Calculated properties

Within optB88-vdW, HfSnSi2O8 [No. 143] (4 GPa) is found to have a mean electron effective mass of 1.13 electron masses.